First-principles data

At the r²SCAN+rVV10 level, the band of the symmetric Si-C stretch of CH3 bonded to Si (one mode per cell) at the reacting site after the step SiMe3(NMe2) → SiMe3* + NMe2* on bare β-Ga2O3(010) (1.4 nm² cell) (remark: not checked against measurements; the product may have lower forms) shows an infrared intensity (per cell, field normal to the surface) of 0.9 km/mol.
According to PBEsol on HSE06 geometries, the point defect Tc_Si in alpha-quartz SiO2 (charge +1, spin 1, about C2 symmetry) has a net spin on all the O atoms of 0.67 electrons, a net spin on all the Si atoms of 0.04 electrons and a net spin on all the Tc atoms of 1.29 electrons.
At the r²SCAN ΔSCF level, Ge on Al's site next to Zn on Al's site in alpha-Al2O3 [R-3c] (charge 0, atom: O with 2 Al at 1.84 to 1.86 Å, 1 Ge at 1.91 Å and 1 Zn at 2.26 Å, 1.9 Å from the defect) (remark: such values missed their lab check) shows a core-level O 1s binding-energy shift (relative to the perfect crystal) of -0.16 eV, an initial-state part of the O 1s shift (relative to the perfect crystal) of 0.16 eV and a final-state (screening) part of the O 1s shift (relative to the perfect crystal) of -0.32 eV.
According to HSE06 hybrid DFT, a Si_Hf-Al_Si pair in zircon-type HfSiO4 (charge -2, spin 1/2, about C1 symmetry, nucleus: O with 2 Si at 1.65 to 1.76 Å and 1 Hf at 2.35 Å, 1.76 Å from the atom with the most spin) has a net p spin on the atom (in its PAW sphere) of 0.034 electrons.
According to r2SCAN meta-GGA, NiSi2 [Fm-3m] (fluorite-type structure, in tension along [110], other stresses relaxed) (remark: past the first instability in r2SCAN) has a distance between the Ni-Si neighbours that the load stretches most (at 17.5% tensile strain) of 2.535 Å, a distance between the Ni-Si neighbours that the load stretches most (at 20% tensile strain) of 2.575 Å, a distance between the Ni-Si neighbours that the load stretches most (at 22.5% tensile strain) of 2.613 Å, a distance between the Ni-Si neighbours that the load stretches most (at 25% tensile strain) of 2.652 Å and a distance between the Ni-Si neighbours that the load stretches most (at 27.5% tensile strain) of 2.689 Å.
According to RPBE//rev-vdW-DF2, the reaction SiH3* → SiH2* + H* on Pt(111) (remark: the saddle is mainly another motion than the bond's breaking) has an activation barrier from the adsorbed reactant of 0.03 eV.
At the rev-vdW-DF2//r²SCAN+rVV10 level, EtSH adsorbed on bare amorphous HfO2 (coverage 0.84 per nm², reacted: split into C2H5S (on Hf) and H (on O), 1 S-H bond opened) (remark: not checked against measurements; one small patch, and a learned potential made the glass; other products may be lower) shows a reactive adsorption energy from the gas (negative if exothermic) of -1.85 eV.
According to harmonic transition-state theory on RPBE//rev-vdW-DF2, the reaction Ni(dmap)* → Ni* + dmap* on Al/Ni-terminated NiAl(110) precovered with 5.3 Al(CH3) per nm² (0.94 nm² cell, dmap: 1-dimethylamino-2-propoxide) (remark: the saddle has no imaginary mode on a rigid slab; a lower path may have been missed; DFT didn't follow the whole path) has a log10 of the forward rate constant in s⁻¹ (200 °C) of 9.8, a log10 of the forward rate constant in s⁻¹ (300 °C) of 10.4 and a log10 of the forward rate constant in s⁻¹ (400 °C) of 10.8.
According to G0W0@ωB97X-D3(BJ)//ωB97X-D3(BJ), gaseous Zn(NMe2)2 (name: bis(dimethylamido)zinc) (remark: not checked against measurements) has a binding energy of occupied level 14 (counted from the highest, with levels of like energy grouped) of 20.2 eV, a binding energy of occupied level 15 (counted from the highest, with levels of like energy grouped) of 22.6 eV and a binding energy of occupied level 16 (counted from the highest, with levels of like energy grouped) of 27.0 eV.
According to PBEsol on HSE06 geometries, a Si_Ga-Cd_Ga pair in GaN (charge +1, spin 1/2, about C1 symmetry) has a net spin on all the Cd atoms of 0.04 electrons, a net spin on all the Ga atoms of 0.00 electrons, a net spin on all the N atoms of 0.96 electrons and a net spin on all the Si atoms of 0.00 electrons.
According to RPBE, a Re adatom on Ti(0001) (remark: the same calculation in r2SCAN+rVV10 missed its lab check on metal adatoms) has an adsorption energy from the free atom (negative if bound) of -5.890 eV.
At the ωB97X-D3(BJ) level, gaseous AsMe2(OtBu)⁻ (doublet, anion of: (tert-butoxy)dimethylarsine) (remark: the ion is at best metastable) shows a zero-point energy of 5.358 eV.
According to rev-vdW-DF2, H(ads) on Ru(10-15) predosed with Si to 5.9 atoms per nm² (1.35 nm² cell) has a net Bader charge on the adsorbate of -0.25 e, a work function change on adsorption of 0.00 eV and a highest harmonic wavenumber of the adsorbate of 1158 cm-1.
At the r²SCAN+rVV10 level, a slab of hexagonal wurtzite Zn0.67Mg0.33O(0001) in contact on both sides with the Zr-terminated surface of short-circuited ZrB2(0001) electrodes (8 cation planes thick, ordered alloy with zigzag chains of the rarer cation, AlB2-type ZrB2 strained to fit the film, single domain, at the interface that the polarization points away from) (remark: not checked against measurements; an interface reacted) shows a distance from the film's outermost cations to the electrode's first plane of 2.66 Å, a buckling of the electrode's first plane of 0.04 Å, a Bader charge of the nearer half of the electrode of 8.65 e/nm², a mean Bader charge of the film's outermost O of -1.40 e and a greatest height of the film's O beyond its outermost cations of 1.51 Å.
At the TASK on r²SCAN geometries level, InSb (F-43m) at a substitutional O doping level of 2.3×10²⁰ cm⁻³ (Sb-site dopant fraction x = 1.56%) (periodic array of neutral dopants, at the undoped r2SCAN+rVV10 lattice, no spin-orbit coupling) (remark: not checked against measurements) shows a band velocity relative to the undoped band's (corrected for the array's band folding, conduction band, at the level that one electron per dopant would reach) of 0.98, a spectral weight kept by the unfolded band (conduction band, at the level that one electron per dopant would reach) of 91 %, a share of the band on O (conduction band, at the level that one electron per dopant would reach) of 1.9 % and a share of the band on the replaced atom before doping (conduction band, at the level that one electron per dopant would reach) of 0.8 %.
At the r²SCAN+rVV10 level, pristine Cu2O(111) after adsorption of 4.8 HBr/nm² (1.24 nm² cell) (remark: a rebuilt layer, which a real surface needn't reach) shows a mean Bader charge (added Br bonded to 1 Cu) of -0.53 e and a mean Br-Cu bond length (added Br bonded to 1 Cu) of 2.219 Å.
According to DFT (PBEsol), polar orthorhombic (Pca21) Hf0.5Zr0.5O2 with La on 6.25% of the cation sites and W on 3.12% of the cation sites (stress-free, one quasi-random Zr15Hf14La2WO64 cell, single domain, axis 1 the long one and 3 along the polarization as counted from fluorite) (remark: not checked against measurements) has an elastic constant C44 of 81 GPa, an elastic constant C55 of 76 GPa and an elastic constant C66 of 111 GPa.
At the LC-ωPBE-D3(BJ)/SMD//B3LYP-D4 level, the aqueous oxidation of the Si-Si bond of SiF3-SiF3 (a cluster model of silicon) by peracetic acid (3 further explicit waters, etchant at 1 mol/L, multistep oxidation) (remark: this method missed its lab check) shows a Gibbs energy of the reactant complex relative to the separated reactants (25 °C) of 5.7 kJ/mol, a Gibbs energy of the first transition state relative to the separated reactants (Si-O forms, 25 °C) of 6.4 kJ/mol, a Gibbs energy of the first intermediate relative to the separated reactants (with the bond whole, 25 °C) of -17.9 kJ/mol, a Gibbs energy of the second transition state relative to the separated reactants (Si-O forms, 25 °C) of 5.4 kJ/mol, a Gibbs energy of the second intermediate relative to the separated reactants (with the bond whole, 25 °C) of -5.7 kJ/mol and a Gibbs energy of the third intermediate relative to the separated reactants (with the bond whole, 25 °C) of -2.7 kJ/mol.
According to HSE06 hybrid DFT, O interstitial near the amorphous Al2O3/amorphous SiO2 interface (3.4 Å into the amorphous Al2O3 from interface 1, bonded to 1 O + 1 Si at charge +1, bonded to 2 Si at charge -2) (remark: one site in one model; the defect moves or rebonds away from this site) has a net spin moment (charge state -2) of 0.00 μB, a length of the O atom's shortest bond, to Si (charge state -2) of 1.624 Å and an intrinsic atomic orbital (IAO) charge of the O atom (charge state -2) of -0.90 e.
According to HSE06 on r²SCAN geometries, an O atom (bonded to 3 In and 1 Ga at 1.93 to 2.26 Å) in amorphous multicomponent oxide with In, Ga and Zn cations in a mole ratio of 4:1:1 (defect-free, quenched sample 5) (remark: such values missed their lab check; a learned potential made the glass) has a quadrupole coupling C_Q of ¹⁷O of -2.42 MHz.
According to rev-vdW-DF2, the CH2C(O)O + O → CHC(O)O + OH reaction with all species adsorbed on Ir(100) has a C-H distance in the transition state (breaking bond) of 1.51 Å, a H-O distance in the transition state (forming bond) of 1.17 Å, a magnitude of the transition state's imaginary frequency (rigid slab) of 1296 cm-1, a net Bader charge on the adsorbate in the transition state of -1.38 e and a zero-point correction to the forward barrier of -0.16 eV.
According to rev-vdW-DF2//r²SCAN+rVV10, initially bare tetragonal SrTiO3(001), TiO2-ended, after replacing 9.9 O per nm² by S (1.21 nm² cell) (remark: a rebuilt layer, which a real surface needn't reach) has a shift of the vacuum level from the unmodified surface (against the potential deep in the slab) of 0.77 eV.
At the HSE06 hybrid DFT level, a regular near-interface Zr-O bond for (100)-oriented orthorhombic Hf0.5Zr0.5O2 on amorphous SiO2 (0.6 Å into the orthorhombic Hf0.5Zr0.5O2 from interface 1, total charge 0, reaction: Zr-O + H2 → Zr-H + H-O) (remark: one path at one site in one model; not checked against measurements) shows a forward barrier of 1.54 eV, a reverse barrier of 0.87 eV and a reaction energy (final less initial state) of 0.67 eV.
According to HSE06 ΔSCF on r²SCAN+rVV10 geometries, a Cl atom (bonded to Si, and to Ti of the surface; one of 2 alike) of intact adsorbed SiHCl3 on clean anatase TiO2(101) surface (coverage 0.86 per nm²) (remark: not checked against measurements; at best metastable, as a reacted form is lower) has a core-level Cl 2p3/2 binding-energy shift (relative to Cl bonded to Si in gaseous SiHCl3) of -0.55 eV.
At the r²SCAN ΔSCF level, an In atom (with a share of the trapped electrons; neighbours O at 2.13, 2.14, 2.19 and 2.33 Å; nearest metal In at 2.92 Å; 2.01 Å from the defect) at an O vacancy (charge 0; the missing O was bonded to 4 In; nearest metals In at 1.4 Å, In at 2.0 Å, In at 2.4 Å, In at 2.5 Å and Zn at 3.3 Å) in amorphous In-Zn-O with In:Zn = 1:1 (remark: not checked against measurements; a learned potential made the glass) shows a core-level In 3d binding-energy shift (relative to its element's mean in the defect-free film) of 0.07 eV.
According to rev-vdW-DF2, CH3 adsorbed on Al-terminated RuAl(100) precovered with 14.9 Al per nm² (1.07 nm² cell) (remark: this method missed its lab check on clean surfaces; the layer is metastable) has an adsorption energy (negative if bound) of -2.42 eV and a change in adsorption energy from the clean surface (positive if weaker) of -0.07 eV.
According to LAK on r²SCAN geometries, an O atom (bonded to 1 In and 2 Ga; 3.31 Å from the defect) at an O vacancy (charge +2; the missing O was bonded to 2 In and 1 Ga; nearest metals In at 2.3 Å, In at 2.4 Å, Ga at 3.3 Å, In at 3.4 Å and In at 3.6 Å) in amorphous In-Ga-O with In:Ga = 1:1 (remark: such values missed their lab check; a learned potential made the glass) has a quadrupole coupling C_Q of ¹⁷O of 5.86 MHz.
According to HSE06 ΔSCF on r²SCAN+rVV10 geometries, an I atom (in H2ISi; bonded to Si) of reacted SiH2I2 (split into FH2ISi (with F from the slab, with no bond to the surface) and I (on Si)) on Si(100)-(2×1):F with F–Si–Si–F dimers (coverage 0.85 per nm²) (remark: not checked against measurements; other products may be lower) has a core-level I 3d5/2 binding-energy shift (relative to I bonded to Si in gaseous SiH2I2) of -0.61 eV.
At the r²SCAN+rVV10//rev-vdW-DF2 level, CH2 at Si-terminated WSi2(112) (tetragonal polymorph) precovered by 4.8 CH3 per nm² (1.24 nm² cell) (remark: the same calculation in rev-vdW-DF2 missed its lab check on clean surfaces; the surface itself rearranges) shows a change in adsorption energy from the clean surface (positive if weaker) of 0.42 eV.
At the r2SCAN meta-GGA level, Ge migration by the interstitial mechanism in CaF2 [Fm-3m] (path: the lowest for long-range travel, charge 0) (remark: not checked against measurements) shows a migration barrier at a hydrostatic volume change of -1.5% of 0.867 eV, a migration barrier at a hydrostatic volume change of +1.5% of 0.887 eV, a migration barrier at -2% biaxial strain in the (001) plane in the most favourable orientation of 0.735 eV, a migration barrier at +2% biaxial strain in the (001) plane in the most favourable orientation of 0.721 eV, a migration barrier at -1% strain under uniaxial stress along [110] in the most favourable orientation of 0.816 eV and a migration barrier at +1% strain under uniaxial stress along [110] in the most favourable orientation of 0.788 eV.
According to optB86b-vdW on r²SCAN geometries, interstitial Ag diffusion in hexagonal NbSi2 [P6222, No. 180] (remark: not checked against measurements) has a migration barrier (in all three dimensions) of 0.73 eV and a solution energy at the highest saddle (against bulk Ag) of 5.47 eV.
According to r²SCAN molecular dynamics, the recoil ejection of Cl from the surface of a-Si3N4 with NH2 and NH (reconstructed) + 3.4 HCl nm⁻² (kick along the outward normal to the Cl atom, which has no covalent bonds to the surface and lies 1.36 Å below the highest atom, 1.16 nm² cell at 0 K) (remark: not checked against measurements; it's an ion on the surface but leaves neutral, so this includes moving an electron; a learned potential made the glass) has a threshold recoil energy of 5.44 eV and a ratio of the threshold recoil energy to the frozen-atom removal energy of 1.03.